When Bi4Sb2S9 (space group Cm, No. 8) is calculated with r2SCAN+D3(BJ), the hole mass (harmonic mean over directions) is 0.789 m_e.
When Ba3ZnTaNbO9 (space group P3m1) is calculated with DD-PBE0, the theoretical smallest direct gap is 5.154 eV.
When NbCo2Fe (space group P4/mmm, No. 123) is calculated with rVV10 (remark: not the ground state), the net moment is 1.3 μB per atom.
We ran r2SCAN on InSc3N4 (space group Imm2, No. 44) and found that its density is 4.597 g/cm³, its mean distance to the nearest neighbour is 2.149 Å, its lattice constant a is 3.729 Å, its lattice constant b is 9.151 Å, its lattice constant c is 6.472 Å and its mean distance from the In site to its 3 nearest neighbours is 2.177 Å.